{"compound": "Cd2SnSiP4", "space_group": "I-4", "system": "(100) surface", "method": "r²SCAN", "specific surface energy [J/m2]": 0.90}
{"compound": "Bi4Te5Se", "space_group": "R-3m", "method": "r2SCAN+rVV10", "modulus of elasticity in shear [GPa]": 19, "Young's modulus E [GPa]": 46}
{"compound": "CaRhBi2", "space_group": "Cmcm", "method": "r²SCAN", "net magnetization [μ_B/atom]": 0.00}
{"compound": "Mg4CdSe5", "space_group": "R3m", "method": "r²SCAN", "V/N [Å^3/atom]": 26.8}
{"compound": "La3ScO6", "space_group": "R-3", "method": "G0W0 with spin-orbit coupling", "calculated band gap [eV]": 6.48}
{"compound": "Magnéli phase V5O9", "method": "HSE06", "calculated minimum vertical gap between the valence and conduction bands [eV]": 0.89, "observed": "band gap = 0.2 eV"}
{"compound": "V3Zn", "space_group": "Cmmm", "method": "r²SCAN", "net magnetization [μ_B/atom]": 0.00}
{"compound": "AgReO4", "space_group": "I41/a", "method": "HSE06, on the structure from r2SCAN+rVV10", "HSE06 electronic dielectric constant": 4.07}
{"compound": "Cr3(PO4)2", "space_group": "P21/c", "method": "r2SCAN+U", "bulk elastic modulus [GPa]": 104}
{"compound": "2H-CuAlO2", "space_group": "P63/mmc", "method": "a photodiode's simulation (drift-diffusion, with HSE06's gap and AMSET on r2SCAN's bands)", "remark": "for evenly absorbed light, since the calculation absorbs none", "saturation photocurrent per unit area [A/cm²]": 3993.4}
{"compound": "Ga2Ti2O7", "space_group": "C2/m", "method": "HSE06", "highest zone-centre vibrational wavenumber from HSE06, excluding the LO shift [cm⁻¹]": 946}
{"compound": "CsSrSiO3(OH)", "space_group": "P21", "system": "(011) surface plane", "method": "r²SCAN", "specific surface energy [J/m2]": 0.56}
{"compound": "scheelite-type BaWO4(001) slab", "space_group": "I41/a", "method": "r2SCAN+U", "ionization potential (IP) [eV]": 7.19}
{"compound": "α-GeSe", "space_group": "Pnma", "method": "r2SCAN's bands fitted to HSE06's (with spin-orbit coupling)", "HSE06+SOC band gap of the bands used [eV]": 1.36}
{"compound": "SrCuSeF", "space_group": "P4/nmm", "method": "r²SCAN", "modulus of elasticity in shear [GPa]": 29, "Young's modulus E [GPa]": 75}
{"compound": "Sc2SbS(10-10) slab", "space_group": "P63/mmc", "method": "r²SCAN", "specific surface energy [J/m2]": 0.77}
{"compound": "hexagonal Fe3Sn(0001) slab", "method": "r²SCAN", "specific surface energy [J/m2]": 1.50}
{"compound": "Y3Si6N11", "space_group": "P4bm", "method": "r²SCAN", "ρ [g/cm^3]": 4.12, "E_compound − E_competing phases [meV atom⁻¹]": -44, "crystal binding energy relative to isolated atoms [eV per atom]": 6.19}
{"compound": "BiWSbO6", "space_group": "C2", "method": "HSE06", "calculated minimum vertical gap between the valence and conduction bands [eV]": 3.24}
{"compound": "Er3Ni6Sn5", "space_group": "Immm", "method": "r²SCAN", "remark": "4f moments left out", "net magnetization [μ_B/atom]": 0.00}
{"compound": "Ga2TeS2", "space_group": "Cc", "method": "r2SCAN+rVV10", "heat of formation [eV per atom]": -0.62}
{"compound": "diaspore-type ScO(OH)", "system": "temperature: 300, bands: hse06, doping: 19", "method": "Boltzmann transport at a constant relaxation time (r2SCAN's bands fitted to HSE06's, with spin-orbit coupling)", "thermopower at n = 10¹⁹ cm⁻³ and T = 300 K within the constant scattering time approximation [uV/K]": -529, "electron conductivity effective mass at room temperature and a carrier concentration of 10¹⁹ cm⁻³ [mₑ]": 2.30, "n-type complexity factor N_v*K* at room temperature and n = 10¹⁹ cm⁻³": 4.4, "(S²σ)_max for electron doping (CRTA, τ = 10 fs, T = 300 K) [μW/(cm K²)]": 33.2, "maximum n-type power factor along the best axis at room temperature (τ = 10 fs) [μW/(cm K²)]": 52.6, "ratio of the maximum n-type power factor along the best axis to the worst-axis power factor at the same carrier concentration and 300 K": 2.7}
{"compound": "Mg8Pb", "space_group": "I4/mmm", "method": "vdW-DF3-opt2", "heat of formation [eV per atom]": -0.02}
{"compound": "Li4VO4F", "space_group": "P21", "system": "carriers: both", "method": "HSE06", "minimum effective mass of holes over all directions at the HSE06 level [mₑ]": 5.24, "largest principal hole effective mass (HSE06) [mₑ]": 17.41, "assured m*_DOS,h (HSE06) [mₑ]": 5.18, "hole Fermi surface complexity factor (HSE06)": 2.2, "assured hole Fermi surface complexity factor (HSE06)": 0.8, "smallest HSE06 direct gap between the top two valence bands near the band edge [eV]": 0.00}